crystal; symmetry; theory; remark; ΔHf [eV atom⁻¹]
Cd2HgZnS4; No. 25; MACE-MPA-0 (machine-learned potential); -; -0.5
ScCuSe2; No. 113; GAM; -; -0.7
SrZnC2O6; R-3; mBEEF; doubtful: it includes the strain energy of another functional's geometry; -2.1
SrAl2SnSi; I4mm; LDA; -; -0.3
Cd4SSe2Te; No. 160; LDA; -; -0.4
RbPS2; No. 9; r2SCAN; -; -0.8
HfCuGe; P4/nmm; BLYP; doubtful: it includes the strain energy of another functional's geometry; -0.3
Mg4Rh3Cu; No. 166; PBEsol; -; -0.4
YSc4GaN6; No. 164; LDA; -; -1.9
Fe6Co4MnNi; No. 12; LDA; doubtful: it includes the strain energy of another functional's geometry; 0.1
Hf4CN3; No. 47; r²SCAN-L; -; -1.7
CdHgZn2S4; No. 121; PBEsol; -; -0.6
Hf3ZrN3; No. 160; optB88-vdW; doubtful: it includes the strain energy of another functional's geometry; -1.8
Li2CaMgCl6; No. 146; optB88-vdW; -; -2.3
Hf2ZrTiSe8; No. 12; r2SCAN; doubtful: it includes the strain energy of another functional's geometry; -1.5
Mg3Hg2O5; No. 12; r2SCAN; -; -1.8
Fe2PdPtNi4B4; No. 38; PET-OMat-S (machine-learned potential); -; -0.2
BaSrRhGe; No. 160; r2SCAN; -; -0.6
NbPt4; No. 87; r2SCAN; -; -0.6
HgIn4As4S; R3m; r²SCAN+D3(BJ)-ATM; doubtful: it includes the strain energy of another functional's geometry; -0.4
Hf3ZrC4; P-6m2; PBEsol; -; -0.8
dititanium carbide (Ti2C); No. 162; r2SCAN; -; -0.7
Mg4La; No. 87; PET-MAD-S 1.6 (machine-learned potential); -; -0.1
NiAu4Cd; No. 123; PBEsol; -; 0.0
bismuth sodium titanate (NaBiTi2O6); No. 99; SevenNet-0 (machine-learned potential); -; -2.5
Hg2PbGeP4; I-4; LDA; -; 0.1
Al2HfN2; No. 166; LDA; doubtful: it includes the strain energy of another functional's geometry; -1.3
WRh3Al4; No. 47; HSE06; -; -0.9
Ag2ZnSiS2Se2; No. 42; HSE06; -; -0.5
VFeIrPt; No. 47; r²SCAN-L; doubtful; -0.4
MnFeAl2; P4/mmm; r²SCAN-L; doubtful: it includes the strain energy of another functional's geometry; -0.4
ScNbS4; P2/c; r²SCAN+SOC; -; -1.4